Calculations on the reaction O-H* + HfCp(NMe2)3 → O-Hf(C5H5)(NMe2)2* + HNMe2 (HfCp(NMe2)3 = (cyclopentadienyl)tris(dimethylamido)hafnium) at a full inhibitor layer of benzotriazole (bound by benzotriazole + OH* → C6H4N3* + H2O; 4.2 per nm²) on amorphous HfO2 film surface with an areal OH density of 6.7/nm² (1.19 nm² periodic slab, gas held at 10 Pa) with transition-state theory on rev-vdW-DF2//r2SCAN+rVV10 (remark: not checked against measurements; a surface atom is drawn up, over an unknown barrier; from a constrained structure, not a true saddle; one patch of a glass that a learned potential made; with estimated vibrations) yield a log10(k/s⁻¹) from the adsorbed state at 250 °C of -34.2.
With transition-state theory on optB88-vdW//r2SCAN+rVV10, we obtain for the reaction Ru(dmbd)(CO)3 → RuC9H10O3* (in which its C bonds to the surface's N; Ru(dmbd)(CO)3 = tricarbonyl(2,3-dimethylbutadiene)ruthenium) on bare TaN(100) (cubic, distorted) (1.54 nm² periodic slab, gas held at 10 Pa) (remark: r2SCAN+rVV10 missed its lab check on sticking probabilities; a structure isn't fully relaxed; includes a rearrangement of the surface; its electronic state is in doubt; the adsorbed molecule has a nearly broken bond; the ideal slab's distortion is peculiar to this cell; with estimated vibrations) a log10(k/s⁻¹) from the adsorbed state at 250 °C of 0.0.
Calculations on the reaction RuO4 → RuO3* + O* at a full inhibitor layer of 1,2,4-triazole (bound by triazole → C2H2N3* + ½ H2; 5.6 per nm²) on clean (100) surface of TiN (1.78 nm² periodic slab, gas held at 10 Pa) with transition-state theory on optB88-vdW//r2SCAN+rVV10 (remark: not checked against measurements; from a constrained structure, not a true saddle; the top may be a constrained point on the way into the layer; with estimated vibrations) yield a log10(k/s⁻¹) from the adsorbed state at 250 °C of -2.8 and a log10 of the reactive sticking coefficient at 250 °C of -14.1.
Calculations on the reaction O-[C3H9Si]* + AlHMe2 → O-AlHMe* + [C3H9Si]Me (AlHMe2 = hydridodimethylaluminium) at a full inhibitor layer of (dimethylamino)trimethylsilane (bound by SiMe3(NMe2) + H* → SiC3H9* + C2H7N; 2.8 per nm²), less one molecule per cell, on amorphous SiO2 film surface with an areal OH density of 4.1/nm² (1.45 nm² periodic slab, gas held at 10 Pa) with transition-state theory on rev-vdW-DF2//r2SCAN+rVV10 (remark: not checked against measurements; one patch of a glass that a learned potential made; the slab has a lower form; with estimated vibrations) yield a log10(k/s⁻¹) from the adsorbed state at 250 °C of -3.1.
Calculations on the reaction Ru(acac)2(CO)2 → Ru(acac)2(CO)* + CO (Ru(acac)2(CO)2 = bis(acetylacetonato)dicarbonylruthenium) on amorphous Al2O3 film surface with an areal OH density of 7.2/nm² (2.22 nm² periodic slab, gas held at 10 Pa) with transition-state theory on ωB97M-V//r2SCAN+rVV10 (remark: r2SCAN+rVV10 missed its lab check on sticking probabilities; a higher saddle may lie on the way; an unconfirmed saddle; an upper limit; one patch of a glass that a learned potential made; the slab has a lower form; with estimated vibrations) yield a log10(k/s⁻¹) from the adsorbed state at 250 °C of -0.4.
Calculations on the reaction O-[C3H9Si]* + Ru(EtCp)2 → O-Ru(EtCp)* + [C3H9Si]EtCp (Ru(EtCp)2 = bis(ethylcyclopentadienyl)ruthenium) at a full inhibitor layer of (dimethylamino)trimethylsilane (bound by SiMe3(NMe2) + H* → SiC3H9* + C2H7N; 2.5 per nm²), less one molecule per cell, on amorphous Si2N2O with surface coverages of 1.7 nm⁻² for NH2, 3.4 nm⁻² for OH and 3.4 nm⁻² for NH (1.18 nm² periodic slab, gas held at 10 Pa) with transition-state theory on optB88-vdW//r2SCAN+rVV10 (remark: not checked against measurements; a higher saddle may lie on the way; from a constrained structure, not a true saddle; its edge-sharing tetrahedra may be unusually reactive; one patch of a glass that a learned potential made; the slab has a lower form; with estimated vibrations) yield a log10(k/s⁻¹) from the adsorbed state at 250 °C of -24.0.
Calculations on the reaction [C4H9S]* + SiH2(NEt2)2 → NEt2* + [C4H9S]SiH2(NEt2) (SiH2(NEt2)2 = bis(diethylamino)silane) at a full inhibitor layer of butanethiol (bound by BuSH → C4H9S* + ½ H2; 5.7 per nm²), less one molecule per cell, on bare Ru(0001) (1.57 nm² cell, gas at 10 Pa) with transition-state theory on optB88-vdW//r2SCAN+rVV10 (remark: not checked against measurements; from a constrained structure, not a true saddle; with estimated vibrations) yield a log10(k/s⁻¹) from the adsorbed state at 250 °C of -25.1.
Calculations on the reaction HfCp(NMe2)3 → Hf(C5H5)(NMe2)2* + NMe2* (HfCp(NMe2)3 = (cyclopentadienyl)tris(dimethylamido)hafnium) at a full inhibitor layer of (dimethylamino)dimethyl(octyl)silane (bound by SiMe2(nOct)(NMe2) → SiC11H26N* + CH3*; 1.3 per nm²) on W (110), bare (1.48 nm² periodic slab, gas held at 10 Pa) with transition-state theory on rev-vdW-DF2//r2SCAN+rVV10 (remark: not checked against measurements; an unconfirmed saddle; the inhibitors move aside, over an unknown barrier; with estimated vibrations) yield a log10(k/s⁻¹) from the adsorbed state at 250 °C of -9.1.
Calculations on the reaction [C7H8N]* + Ru(EtCp)2 → EtCp* + [C7H8N]Ru(EtCp) (Ru(EtCp)2 = bis(ethylcyclopentadienyl)ruthenium) at a full inhibitor layer of p-toluidine (bound by toluidine → C7H8N* + ½ H2; 4.0 per nm²) on Cu (111), bare (1.48 nm² periodic slab, gas held at 10 Pa) with transition-state theory on optB88-vdW//r2SCAN+rVV10 (remark: not checked against measurements; a higher saddle may lie on the way; a surface atom is drawn up, over an unknown barrier; an inhibitor lifts off the surface, over an unknown barrier; from a constrained structure, not a true saddle; the products lie above the transition state; with estimated vibrations) yield a log10(k/s⁻¹) from the adsorbed state at 250 °C of -22.0.
With transition-state theory on optB88-vdW//r2SCAN+rVV10, we obtain for the reaction N-H* + Mo(PhEt)2 → N-Mo(PhEt)(PhEt·H)* (Mo(PhEt)2 = bis(ethylbenzene)molybdenum) on β-Si3N4(0001) with 6.0 OH and 6.0 NH per nm² (1.50 nm² cell, gas at 10 Pa) (remark: r2SCAN+rVV10 missed its lab check on sticking probabilities; a lower path may exist; a structure isn't fully relaxed; its electronic state is in doubt; the slab has a lower form; with estimated vibrations) a log10(k/s⁻¹) from the adsorbed state at 250 °C of -33.0.
With transition-state theory on rev-vdW-DF2//r2SCAN+rVV10, we obtain for the reaction Ru(EtCp)2 → C14H17Ru* + H* (by C-H scission, and then H2O leaves to the gas; Ru(EtCp)2 = bis(ethylcyclopentadienyl)ruthenium) at a full inhibitor layer of butanethiol (bound by BuSH + OH* → C4H9S* + H2O; 4.1 per nm²), less one molecule per cell, on Mo native oxide, modeled as a-MoO3 with 4.1 OH/nm² (1.46 nm² periodic slab, gas held at 10 Pa) (remark: not checked against measurements; one patch of a glass that a learned potential made; with estimated vibrations) a log10(k/s⁻¹) from the adsorbed state at 250 °C of -6.8.
Calculations on the reaction Si-H* + Hf(NMe2)4 → Si-NMe2* + HfH(NMe2)3 (Hf(NMe2)4 = tetrakis(dimethylamido)hafnium) on H-terminated Si0.5Ge0.5(100)-(2×1) (one H per dimer atom) (1.22 nm² periodic slab, gas held at 10 Pa) with transition-state theory on rev-vdW-DF2//r2SCAN+rVV10 (remark: this method missed its lab check on sticking probabilities; an approximate top, which may be no true saddle; one random arrangement of the alloy; with estimated vibrations) yield a log10(k/s⁻¹) from the adsorbed state at 250 °C of 4.2.